{"compound": "aqueous deprotonation reaction [Ca(H₂PO₄)(H₂O)₇]⁺ → [Ca(HPO₄)(H₂O)₇] + H⁺", "system": "ligand, in any protonation state: phosphate", "method": "ωB97M-V/C-PCM//B3LYP-D4 with no outer waters and a literature proton hydration energy", "remark": "the same calculation in ωB97M-V/SMD missed its lab check", "pKa at 25 °C": 6.6}
{"compound": "[Ru(NH₃)₅(H₂O)]³⁺(aq) ⇌ [Ru(NH₃)₅(OH)]²⁺(aq) + H⁺(aq)", "method": "ωB97M-V/SMD//B3LYP-D4 with no outer waters and a literature proton hydration energy", "remark": "this method missed its lab check; the method's mean absolute error on like measurements is 4.1 log units", "pKa at 25 °C": -1.5, "standard Gibbs energy of reaction at 25 °C [kJ/mol]": -8.8}
{"compound": "aqueous-phase deprotonation step [Cu(C₃H₂O₄)(H₂O)₃] → [Cu(C₃H₂O₄)(OH)(H₂O)₂]⁻ + H⁺", "system": "ligand, in any protonation state: malonate", "method": "r2SCAN-D4/SMD//B3LYP-D4 with no outer waters and a literature proton hydration energy", "remark": "the same calculation in ωB97M-V/SMD missed its lab check; the method's mean absolute error on like measurements is 4.0 log units", "pKa at 25 °C": 8.4}
{"compound": "solution-phase equilibrium [BF₃(OH)]⁻ ⇄ [BOF₃]²⁻ + H⁺ (solvent: water)", "method": "DLPNO-CCSD(T)/CBS//B3LYP-D4 plus ωB97M-V/SMD solvation with no outer waters and a literature proton hydration energy", "remark": "the same calculation in ωB97M-V/SMD missed its lab check; the method's mean absolute error on like measurements is 4.4 log units", "pKa at 25 °C": 29.8}
{"compound": "the aqueous equilibrium [Ga(C2O4)(H2O)4]⁺ ⇌ [Ga(C2O4)(OH)(H2O)3] + H⁺", "system": "ligand, in any protonation state: oxalate", "method": "DLPNO-CCSD(T)/CBS//B3LYP-D4 plus ωB97M-V/SMD solvation with no outer waters and a literature proton hydration energy", "remark": "the same calculation in ωB97M-V/SMD missed its lab check; the method's mean absolute error on like measurements is 4.4 log units", "pKa at 25 °C": 0.1}
{"compound": "the aqueous equilibrium [Cr(H2O)6]²⁺ ⇌ [Cr(OH)(H2O)4]⁺ + H2O + H⁺", "method": "ωB97M-V/SMD//B3LYP-D4 with 12 explicit outer waters", "remark": "this method missed its lab check; the method's mean absolute error on like measurements is 1.6 log units", "pKa at 25 °C": 6.3, "standard Gibbs energy of reaction at 25 °C [kJ/mol]": 36.0}
{"compound": "solution-phase equilibrium [Cd(OH)₃(H₂O)]⁻ ⇄ [Cd(OH)₄]²⁻ + H⁺ (solvent: water)", "method": "ωB97M-V/SMD//B3LYP-D4 with no outer waters and a literature proton hydration energy", "remark": "this method missed its lab check; the method's mean absolute error on like measurements is 4.1 log units; a structure keeps a stray imaginary mode", "pKa at 25 °C": 16.3, "standard Gibbs energy of reaction at 25 °C [kJ/mol]": 93.1}
{"compound": "the aqueous equilibrium C3H4O4 ⇌ C3H3O4⁻ + H⁺", "system": "ligand, in any protonation state: malonate", "method": "r2SCAN-D4/SMD//B3LYP-D4 with 12 explicit outer waters", "remark": "the method's mean absolute error on like measurements is 2.0 log units; a structure keeps a stray imaginary mode", "pKa at 25 °C": 1.0}
{"compound": "the aqueous equilibrium C8H5O4⁻ ⇌ C8H4O4²⁻ + H⁺", "system": "ligand, in any protonation state: phthalate", "method": "ωB97M-V/SMD//B3LYP-D4 with 12 explicit outer waters", "remark": "the method's mean absolute error on like measurements is 1.1 log units", "pKa at 25 °C": 3.5, "standard Gibbs energy of reaction at 25 °C [kJ/mol]": 20.3}
{"compound": "deprotonation of [Cu(H₂O)₆]²⁺ in water to give [Cu(OH)(H₂O)₅]⁺ and H⁺", "method": "ωB97M-V/C-PCM//B3LYP-D4 with no outer waters and a literature proton hydration energy", "remark": "the same calculation in ωB97M-V/SMD missed its lab check", "pKa at 25 °C": 1.2}
{"compound": "acid ionization reaction C₇H₅O₃⁻(aq) ⇌ H⁺(aq) + C₇H₄O₃²⁻(aq)", "system": "ligand, in any protonation state: salicylate", "method": "ωB97M-V/SMD//B3LYP-D4 with no outer waters and a literature proton hydration energy", "remark": "this method missed its lab check; the method's mean absolute error on like measurements is 3.0 log units", "pKa at 25 °C": 19.9, "standard Gibbs energy of reaction at 25 °C [kJ/mol]": 113.7}
{"compound": "the aqueous equilibrium [TiO(H2O)5]²⁺ ⇌ [Ti(OH)3(H2O)3]⁺ + H⁺", "method": "PBE0-D3(BJ)/SMD//B3LYP-D4 with 12 explicit outer waters", "remark": "the same calculation in ωB97M-V/SMD missed its lab check; the method's mean absolute error on like measurements is 2.2 log units", "pKa at 25 °C": -0.7}
{"compound": "[Au(H₂O)₄]³⁺(aq) ⇌ [Au(OH)(H₂O)₃]²⁺(aq) + H⁺(aq)", "method": "r2SCAN-D4/SMD//B3LYP-D4 with 12 explicit outer waters", "remark": "the same calculation in ωB97M-V/SMD missed its lab check; the method's mean absolute error on like measurements is 2.6 log units", "pKa at 25 °C": -3.2}
{"compound": "the aqueous equilibrium [Hf(HPO4)(OH)2(H2O)3] ⇌ [Hf(HPO4)(OH)3(H2O)2]⁻ + H⁺", "system": "ligand, in any protonation state: phosphate", "method": "DLPNO-CCSD(T)/CBS//B3LYP-D4 plus ωB97M-V/SMD solvation with no outer waters and a literature proton hydration energy", "remark": "the same calculation in ωB97M-V/SMD missed its lab check; the method's mean absolute error on like measurements is 4.4 log units", "pKa at 25 °C": 4.1}
{"compound": "H⁺ release from [Ru(C₂H₇O₇P₂)(H₂O)₅]²⁺ yielding [Ru(C₂H₆O₇P₂)(H₂O)₄]⁺ + H₂O in water", "system": "ligand, in any protonation state: 1-hydroxyethane-1,1-diphosphonate", "method": "PBE0-D3(BJ)/SMD//B3LYP-D4 with no outer waters and a literature proton hydration energy", "remark": "the same calculation in ωB97M-V/SMD missed its lab check; the method's mean absolute error on like measurements is 4.1 log units", "pKa at 25 °C": -6.0}
{"compound": "the aqueous equilibrium [Fe(C2H5NO2)(OH)(H2O)4]²⁺ ⇌ [Fe(C2H4NO2)(OH)(H2O)3]⁺ + H2O + H⁺", "system": "ligand, in any protonation state: glycinate", "method": "r2SCAN-D4/SMD//B3LYP-D4 with 12 explicit outer waters", "remark": "the same calculation in ωB97M-V/SMD missed its lab check; the method's mean absolute error on like measurements is 2.6 log units", "pKa at 25 °C": 0.8}
{"compound": "aqueous deprotonation reaction [RuO₂(OH)(H₂O)₂]⁺ → [RuO(OH)₄] + H⁺", "method": "PBE0-D3(BJ)/SMD//B3LYP-D4 with no outer waters and a literature proton hydration energy", "remark": "the same calculation in ωB97M-V/SMD missed its lab check; the method's mean absolute error on like measurements is 4.1 log units; a closed shell was kept, though an open one is lower", "pKa at 25 °C": -9.8}
{"compound": "solution-phase equilibrium [CrO₂(O₂)(OH)]⁻ ⇄ [CrO₃(O₂)]²⁻ + H⁺ (solvent: water)", "system": "ligand, in any protonation state: peroxide", "method": "r2SCAN-D4/SMD//B3LYP-D4 with 12 explicit outer waters", "remark": "the same calculation in ωB97M-V/SMD missed its lab check; the method's mean absolute error on like measurements is 2.6 log units", "pKa at 25 °C": 7.6}
{"compound": "the aqueous equilibrium [Hf(C6H4O2)(OH)2(H2O)2] ⇌ [Hf(C6H4O2)(OH)3(H2O)]⁻ + H⁺", "system": "ligand, in any protonation state: catecholate", "method": "ωB97M-V/SMD//B3LYP-D4 with no outer waters and a literature proton hydration energy", "remark": "this method missed its lab check; the method's mean absolute error on like measurements is 4.1 log units", "pKa at 25 °C": 3.8, "standard Gibbs energy of reaction at 25 °C [kJ/mol]": 21.6}
{"compound": "H⁺ release from [Ru(C₂HO₄)(H₂O)₅]²⁺ yielding [Ru(C₂O₄)(H₂O)₄]⁺ + H₂O in water", "system": "ligand, in any protonation state: oxalate", "method": "r2SCAN-D4/SMD//B3LYP-D4 with no outer waters and a literature proton hydration energy", "remark": "the same calculation in ωB97M-V/SMD missed its lab check; the method's mean absolute error on like measurements is 4.0 log units", "pKa at 25 °C": -9.1}
{"compound": "aqueous-phase deprotonation step [Co(SO₄)(H₂O)₅] → [Co(SO₄)(OH)(H₂O)₄]⁻ + H⁺", "system": "ligand, in any protonation state: sulfate", "method": "PBE0-D3(BJ)/SMD//B3LYP-D4 with no outer waters and a literature proton hydration energy", "remark": "the same calculation in ωB97M-V/SMD missed its lab check; the method's mean absolute error on like measurements is 4.1 log units", "pKa at 25 °C": 13.3}
{"compound": "aqueous deprotonation reaction [Ir(OH)₂(H₂O)₄]⁺ → [Ir(OH)₃(H₂O)₃] + H⁺", "method": "r2SCAN-D4/SMD//B3LYP-D4 with 12 explicit outer waters", "remark": "the same calculation in ωB97M-V/SMD missed its lab check; the method's mean absolute error on like measurements is 2.6 log units", "pKa at 25 °C": 3.5}
{"compound": "solution-phase equilibrium [WO₂Cl(OH)₂(H₂O)]⁻ ⇄ [WO₂Cl(OH)₃]²⁻ + H⁺ (solvent: water)", "method": "LC-ωPBE-D3(BJ)/SMD//B3LYP-D4 with no outer waters and a literature proton hydration energy", "remark": "the same calculation in ωB97M-V/SMD missed its lab check; the method's mean absolute error on like measurements is 4.1 log units", "pKa at 25 °C": 12.2}
{"compound": "the aqueous equilibrium [Cu(OH)3(H2O)2]⁻ ⇌ [Cu(OH)4]²⁻ + H2O + H⁺", "method": "r2SCAN-D4/SMD//B3LYP-D4 with 12 explicit outer waters", "remark": "the same calculation in ωB97M-V/SMD missed its lab check; the method's mean absolute error on like measurements is 2.6 log units", "pKa at 25 °C": 10.2}
{"compound": "the aqueous equilibrium [MoOF(OH)3]⁻ + H2O ⇌ [MoOF(OH)4]²⁻ + H⁺", "method": "r2SCAN-D4/SMD//B3LYP-D4 with 12 explicit outer waters", "remark": "the same calculation in ωB97M-V/SMD missed its lab check; the method's mean absolute error on like measurements is 2.6 log units", "pKa at 25 °C": 6.5}
{"compound": "aqueous-phase deprotonation step [SnF(OH)₃(H₂O)₂] → [SnF(OH)₄(H₂O)]⁻ + H⁺", "method": "r2SCAN-D4/SMD//B3LYP-D4 with no outer waters and a literature proton hydration energy", "remark": "the same calculation in ωB97M-V/SMD missed its lab check; the method's mean absolute error on like measurements is 4.0 log units", "pKa at 25 °C": 4.9}
{"compound": "the aqueous equilibrium [NiCl3(H2O)3]⁻ ⇌ [NiCl3(OH)(H2O)]²⁻ + H2O + H⁺", "method": "PBE0-D3(BJ)/SMD//B3LYP-D4 with no outer waters and a literature proton hydration energy", "remark": "the same calculation in ωB97M-V/SMD missed its lab check; the method's mean absolute error on like measurements is 4.1 log units; a species may have a lower form", "pKa at 25 °C": 17.0}
{"compound": "aqueous-phase deprotonation step [Ir(OH)₄(H₂O)₂] → [Ir(OH)₅(H₂O)]⁻ + H⁺", "method": "ωB97M-V/C-PCM//B3LYP-D4 with no outer waters and a literature proton hydration energy", "remark": "the same calculation in ωB97M-V/SMD missed its lab check", "pKa at 25 °C": 5.6}
{"compound": "the aqueous equilibrium [Cr(H2O)6]³⁺ ⇌ [Cr(OH)(H2O)5]²⁺ + H⁺", "method": "r2SCAN-D4/SMD//B3LYP-D4 with no outer waters and a literature proton hydration energy", "remark": "the same calculation in ωB97M-V/SMD missed its lab check; the method's mean absolute error on like measurements is 4.0 log units", "pKa at 25 °C": -5.1}
{"compound": "the aqueous equilibrium [Ni(C3H4N2)(H2O)5]²⁺ ⇌ [Ni(C3H4N2)(OH)(H2O)4]⁺ + H⁺", "system": "ligand, in any protonation state: pyrazole", "method": "ωB97M-V/SMD//B3LYP-D4 with no outer waters and a literature proton hydration energy", "remark": "this method missed its lab check; the method's mean absolute error on like measurements is 4.1 log units", "pKa at 25 °C": 8.7, "standard Gibbs energy of reaction at 25 °C [kJ/mol]": 49.6}
{"compound": "aqueous deprotonation reaction [MnF(H₂O)₅]⁺ → [MnF(OH)(H₂O)₄] + H⁺", "method": "r2SCAN-D4/SMD//B3LYP-D4 with no outer waters and a literature proton hydration energy", "remark": "the same calculation in ωB97M-V/SMD missed its lab check; the method's mean absolute error on like measurements is 4.0 log units", "pKa at 25 °C": 13.0}
{"compound": "aqueous equilibrium C6H7NO6²⁻ ⇌ C6H6NO6³⁻ + H⁺", "system": "ligand, in any protonation state: nitrilotriacetate", "method": "PBE0-D3(BJ)/SMD//B3LYP-D4 with 12 explicit outer waters", "remark": "the method's mean absolute error on like measurements is 1.6 log units", "pKa at 25 °C": 11.3}